Calculated properties

Task: estimate the MACE-MPA-0+D3(BJ) (machine-learned potential) result for the Se_Bi (q = 0) defect in BiSbSeTe2 in P-1 (30-atom cell, from the pure elements).
Answer: energy of formation 1.29 eV

Task: estimate the SevenNet-l3i5 (machine-learned potential) result for the V_Ti (q = 0) defect in B2 TiRu in Pm-3m (32-atom cell, Ru-rich).
Answer: energy of formation 1.65 eV